DFT results

BeYBO4 in I-4, #82 by DFT-HSE06 -> theoretical VBM–CBM gap 7.6 eV
SrW2P2 in P-6m2 by DFT-PBE -> V/N 24 A^3/atom
BiICl2 in Pnma, #62 by r²SCAN+D3 -> hole effective mass in the heaviest direction 2.39 m0, hole density-of-states effective mass 3.97 m0, energy separation between the highest and second-highest valence bands at the VBM k-point 0.00 eV, smallest energy separation to the next band among states near the valence band maximum 0.00 eV, limited electron DOS mass 1.68 m0
AlInRb2F6 in Cm, #8 by r²SCAN+rVV10 -> theoretical density 4.19 g/cm³, atomization energy per atom 4.51 eV atom⁻¹